Computed values

formula	space group	case	method	remark	energy of substitution [eV]
hexagonal zirconium(II) oxide	-	Re(Zr) (3-fold site), 1 out of 18	GGA-PBEsol	-	5.67
NaFeH3	P6_3/mmc, hexagonal	Cr(Fe), 1 out of 6	SevenNet-l3i5 (machine-learned potential)	-	-0.18
Sc4CS3	I4/mmm, tetragonal	Cl(S) (site 2 of 2), 1 out of 12	HSE	-	1.81
Cu2WO4	P-1, triclinic	Be(Cu) (site 1 of 5), 1 out of 8	GGA-PBEsol	-	-2.15
WN2 (tungsten dinitride)	Fd-3m, cubic	P(N), 1 out of 16	PET-OMat-S (machine-learned potential)	-	2.06
H6AlO4I	C2/c, monoclinic	S(I), 1 out of 4	r2SCAN+D3(BJ)-ATM	doubtful: it includes the strain energy of another functional's geometry	2.53
Ag5In	R32, rhombohedral	Ga(In), 1 out of 4	GGA-PBEsol	-	0.14
HfZrMoRh	F-43m, cubic	Ni(Rh), 1 out of 8	r²SCAN	-	1.10
BaAu2AlSn	Cmme, orthorhombic	Ge(Sn), 1 out of 6	GGA-PBEsol	-	0.38
Be2HgZn3Te6	Cm, monoclinic	Bi(Te) (site 6 of 6), 1 out of 18	PET-MAD-S 1.6+D3(BJ) (machine-learned potential)	-	2.10
chalcopyrite lithium aluminum ditelluride	-	Co(Al), 1 out of 10	vdW-DF-cx	doubtful: it includes the strain energy of another functional's geometry	2.97
Au3In3BiSb2	P3m1	Ga substituting for Au (next to 4 In and 4 Sb), 1 in 12	HSE	doubtful	0.77
Sc5Ga3	C2/m	Al substituting for Ga (site 2 of 2), 1 in 12	HSE	-	0.58
Ga2S2Te	I4_1md, tetragonal	Cl(Te), 1 out of 6	HSE	doubtful	0.65
alpha-PbO2-type germanium oxide	-	Pt(Ge), 1 out of 16	GGA-PBEsol	-	3.66
Zn2In3AlO8	R-3m, rhombohedral	Pb(In), 1 out of 6	r²SCAN	-	3.24
TaSn2	I4/mcm, tetragonal	Al(Sn), 1 out of 16	r2SCAN+SOC	doubtful: it includes the strain energy of another functional's geometry	0.04
Cd3HgTe4	I-42m, tetragonal	Bi(Te), 1 out of 16	MACE-MPA-0 (machine-learned potential)	-	1.26
TaPt3Se8	P-3m1	P substituting for Se (site 2 of 4), 1 in 24	r²SCAN	doubtful: it includes the strain energy of another functional's geometry	0.82
alpha-lanthanum metaborate	-	In(B) (3-fold site), 1 out of 12	TM	doubtful: it includes the strain energy of another functional's geometry	4.07
In2Al4AsSb5	P1, triclinic	Sn(In) (next to 1 As and 3 Sb), 1 out of 4	SevenNet-0 (machine-learned potential)	-	0.30
perovskite YTiO3	-	Ge(O) (4-fold site), 1 out of 24	r²SCAN	-	8.52
Ga4SnSb2Te	I-42m	Cl substituting for Te, 1 in 4	BEEF-vdW	doubtful	0.04
MgO2	Pa-3	Rh substituting for Mg, 1 in 8	GGA-PBEsol	-	5.42
TiNbCSn	P-6m2, hexagonal	Pb(Sn) (next to 6 Nb and 6 Sn), 1 out of 8	DFT-LDA	doubtful: it includes the strain energy of another functional's geometry	0.71
Hf2Zr2WC5	R3m, rhombohedral	Nb(Hf) (site 2 of 2), 1 out of 6	GGA-PBEsol	doubtful: the cells may differ in a second way, such as a distortion that only some of them made, so their differences needn't come from the stated change	0.51
delta-molybdenum mononitride	P6_3mc, hexagonal	Li(Mo) (site 1 of 2), 1 out of 16	HSE	doubtful: a reported test of magnetic order or of stability may not show what is said of it	-0.35
SbTe5	P2/m, monoclinic	Sn(Sb), 1 out of 4	GGA-PBEsol	-	-0.31
Ti3InAl2	P4/mmm	Mo substituting for Ti (next to 8 Al and 4 Ti), 1 in 12	PET-OMAD-S (machine-learned potential)	-	0.55
Nb2WAlC2	P63mc	Fe substituting for Al, 1 in 8	PET-OMat-S (machine-learned potential)	-	1.36
SrCa3Hf4O12	Pm	Sb substituting for Ca (site 2 of 3), 1 in 6	GGA-PBEsol	-	6.17
CdHg4Se2Te3	F222, orthorhombic	Bi(Te) (next to 4 Hg), 1 out of 9	TM	doubtful: it includes the strain energy of another functional's geometry	1.33